Simulation summary

Crystal	Case	Method	Remark	Result
gaseous SnCl3(hfac)	name: trichloro(hexafluoroacetylacetonato)tin	binary-encounter-Bethe (BEB) theory on G0W0 levels//ωB97X-D3(BJ)	not checked against measurements	total electron-impact ionization cross section at 100 eV 29.7 Å²; total electron-impact ionization cross section at 200 eV 25.2 Å²; total electron-impact ionization cross section at 500 eV 15.7 Å²; total electron-impact ionization cross section at 1000 eV 9.74 Å²
bare Mo(110)	gain peak (mostly the umbrella of CH3 bonded to Al) in the infrared difference spectrum (after less before, reacting groups only, field normal to the surface, 20 cm-1 line width) of the step AlMe3 → AlMe2* + Me*, 1.1 nm² cell	r²SCAN+rVV10	such values missed their lab check in r2SCAN+rVV10; the product may have lower forms	harmonic wavenumber 1180 cm-1
a-InZnO (In:Zn = 1:3)	Zn atom (bonded to 4 O at 1.92 to 2.07 Å), non-defective cell, melt-quench realization 6	HSE06 on r²SCAN geometries	such values missed their lab check; a learned potential made the glass	quadrupole coupling C_Q of ⁶⁷Zn -23.9 MHz
amorphous InGaZnO_x (In/Ga/Zn molar ratio 1/3/6)	O atom (neighbours Ga at 1.86 Å (which has 4 O), Ga at 1.90 Å (4 O), Zn at 2.05 Å (4 O), Zn at 2.10 Å (4 O)), non-defective cell, melt-quench realization 8	HSE06 ΔSCF on r²SCAN geometries	not checked against measurements; a learned potential made the glass	core-level O 1s binding-energy shift (relative to its element's mean in the defect-free film) 1.36 eV
cleavage of SiH3CH3* into SiH2CH3* + H* on a CoSi2(111) slab terminated by Si and pre-covered by 6.3 CH2CHCH2 per nm²	supercell area of 1.12 nm²	rev-vdW-DF2	this method missed its lab check on clean surfaces' barriers; the surface itself rearranges; the search may have missed a lower arrangement of the layer; no saddle was found on the path; it binds differently on the clean surface	energy of the proposed path's top less that on the clean surface, both relative to the gas 1.70 eV
silicon (amorphous, hydrogenated, 10 at.% H, cell formula H12Si108)	one Ar atom, at one cell's bottleneck, in a ring of 11 Si atoms, centred 2.18 Å from the nearest atom of the undisturbed glass, closest contact Ar to Si 2.61 Å	r²SCAN+rVV10	not checked against measurements; a learned potential made the glass	barrier to permeation (highest point of the easiest path through the glass, relative to the free gas) 5.26 eV; barrier to diffusion (highest point of the easiest path through the glass, relative to the lowest site) 5.18 eV; zero-point correction to the barrier to permeation 0.03 eV
amorphous InGaZnO_x (In/Ga/Zn molar ratio 2/3/1)	O atom (bonded to 2 In and 1 Ga; 3.45 Å from the defect) at an O vacancy (charge 0; the missing O was bonded to 1 In and 2 Ga; nearest metals Ga at 1.6 Å, In at 1.7 Å, Ga at 2.2 Å, Zn at 2.9 Å and In at 3.1 Å)	r²SCAN	not checked against measurements; a learned potential made the glass; with the core hole its sign may differ	initial-state O 1s binding-energy shift (relative to its element's mean in the defect-free film) -0.01 eV; initial-state O 1s binding-energy shift (relative to the same atom without the defect) -0.16 eV
Cu diffusion along the Rh(111)/Si-terminated 3C-SiC(111) coincidence interface	periodic interface cell with 4:3 surface cells, 30° between the lattices, SiC strain 0.7% × 0.7%	PBEsol	the same calculation in r2SCAN missed its lab check; an idealized interface; may depend on the cell's width	energy of the Cu interstitial or interstitialcy above the most stable state of Cu there 3.27 eV